Calculated properties

a-In–Ga–Zn–O with cation ratio In:Ga:Zn = 3:1:1, O atom (bonded to 2 In, 1 Ga and 1 Zn; 3.94 Å from the defect) at interstitial H (charge -1; as a hydroxyl; nearest metals Ga at 2.4 Å, Zn at 2.5 Å, In at 2.6 Å, In at 2.8 Å and In at 2.9 Å) by r2SCAN (remark: not checked against measurements; a learned potential made the glass; it may ionize in a larger cell; metals trap two of the electrons, and in HSE06 such forms are almost never as stable as charge +1; includes a lasting rearrangement of the glass; without the cell's charged background, about 0.2 eV higher per unit of positive charge; with the core hole its sign may differ) -> initial-state O 1s binding-energy shift (relative to its element's mean in the defect-free film) 0.19 eV, initial-state O 1s binding-energy shift (relative to the same atom without the defect) -0.06 eV
amorphous In-Ga oxide (In:Ga = 2:1), O atom (bonded to 2 In and 2 Ga; 3.20 Å from the defect) at an O vacancy holding two H (charge 0; as two H on metals; the missing O was bonded to 2 In and 2 Ga; nearest metals In at 1.9 Å, Ga at 2.1 Å, In at 2.1 Å, Ga at 2.9 Å and Ga at 3.4 Å) by HSE06 on r2SCAN geometries (remark: such values missed their lab check; a learned potential made the glass; includes a lasting rearrangement of the glass) -> quadrupole coupling C_Q of ¹⁷O -3.04 MHz
amorphous SiO2 surface bearing 4.1 OH per square nanometre, etch step (*O)SiF3 + HF(g) + NH3(g) → *OH + NH3(g) + SiF4(g) (HF breaking the last Si-O back bond, with NH3 as the proton's relay; once the site has reacted with 2 HF), initial Si site coordination: 3 F at 1.57/1.57/1.57 Å + 1 O at 1.59 Å, A_cell = 1.45 nm² by ωB97M-V//r2SCAN+rVV10 with a CCSD(T) cluster correction (remark: not checked against measurements; one patch of a glass that a learned potential made; one site of one small amorphous model; the surface is metastable, as it has a lower form) -> desorption energy of both gaseous products 0.91 eV
paraguanajuatite (bismuth selenide), phosphorus substituting for bismuth (P(Bi)) by r2SCAN+rVV10 -> Bader charge of the P atom (defect charge 0) 0.42 e
HfSiO4 (hafnium silicate) in I41/amd, #141, phosphorus–aluminum defect pair (P(Si)–Al(Si)), charge +1, spin 1/2, about Cs symmetry, nucleus: O with 1 Al at 1.81 Å and 2 Hf at 2.20 to 2.33 Å, with the most spin by DD-PBE0 on HSE06 geometries -> isotropic ¹⁷O hyperfine coupling a -49.3 MHz, axial ¹⁷O hyperfine coupling b (A∥ = a + 2b) -128 MHz, quadrupole coupling eQVzz/h of ¹⁷O -14.8 MHz, net spin on the atom (in its Voronoi cell) 0.861 electrons
monoclinic zirconia, lanthanum substituting for zirconium (La(Zr)), spin state with total moment 2 μB for defect charge +1 and 1 μB for defect charge 0 by r2SCAN (remark: the same atoms are lower as another defect; one charge would lose its carrier to a band) -> mass-weighted displacement ΔQ between the charge states (+1/0) 2.15 amu^½ Å, largest displacement of an atom between the charge states (+1/0) 0.29 Å
MgO in Fm-3m, Ga on Mg's site next to interstitial H, charge +1, spin 1/2, about C4v symmetry, nucleus: Mg with 6 O at 1.93 to 2.12 Å, 2.97 Å from the atom with the most spin by r2SCAN on HSE06 geometries (remark: this charge is never the stable one; the isotropic part lacks core polarization) -> isotropic ²⁵Mg hyperfine coupling a -8.47 MHz, axial ²⁵Mg hyperfine coupling b (A∥ = a + 2b) -0.74 MHz
InP (indium phosphide) in F-43m, #216, ordered alloy with Sb on 1 of 8 P sites, In8P7Sb (F-43m), uncharged cell, pure shear stress on (111) along [11-2], other stresses zero by HSE06 on r2SCAN geometries (remark: on a coarse k-mesh that may miss the band edges) -> band gap (from the highest filled to the lowest empty level, so zero if the guest adds carriers, at r2SCAN's highest stress) 0.00 eV
near-interface H interstitial in GeO2/Ge(110), 7.7 Å into the Ge from interface 1, bonded to 2 Ge at charge +1, bonded to 1 Ge at charge -1 by HSE06 (remark: one site in one model; its depth differs with its charge) -> net spin moment (charge state -1) 0.00 μB, length of the H atom's shortest bond, to Ge (charge state -1) 1.656 Å, intrinsic atomic orbital (IAO) charge of the H atom (charge state -1) -0.18 e
hydroxylated α-Al2O3(0001), with 15.3 bridging OH per nm², band of the O-H stretch of OH bonded to two Al (the higher in wavenumber of 2 such; 2 modes per cell) at the reacting site before the step O-H* + Ru(EtCp)2 → O-Ru(EtCp)* + EtCpH, 1.4 nm² cell by PBEsol (remark: not checked against measurements) -> infrared intensity (per cell, field normal to the surface) 23 km/mol
gaseous BH2(NiPr2), name: (diisopropylamino)borane by binary-encounter-Bethe (BEB) theory on G0W0 levels//ωB97X-D3(BJ) (remark: not checked against measurements) -> total electron-impact ionization cross section at 10 eV 0.0715 Å², total electron-impact ionization cross section at 12 eV 0.417 Å², total electron-impact ionization cross section at 15 eV 2.39 Å², total electron-impact ionization cross section at 20 eV 7.50 Å², total electron-impact ionization cross section at 30 eV 15.0 Å², total electron-impact ionization cross section at 50 eV 21.1 Å²
bilayer of GaSe-type GaInSe2 (Se-Ga-In-Se from the bottom) on GaSe-type GaInSe2 (Se-In-Ga-Se from the bottom) sliding from AbbA BaaB to AbbA CbbC stacking, sites labeled bottom to top, uppercase for anions and lowercase for cations by rev-vdW-DF2 (remark: not checked against measurements) -> lattice constant (fixed at the lone layer's) 3.904 Å